Computed values

## YScCTe [P-6m2]
PET-OMAD-S (machine-learned potential) results
modulus of rigidity (Hill average): 65.04 GPa
E_VRH: 159.1 GPa
elastic stiffness coefficient c11: 168.5 GPa
elastic stiffness coefficient c12: 48.82 GPa
elastic stiffness coefficient c13: 61.51 GPa
elastic stiffness coefficient c33: 184.2 GPa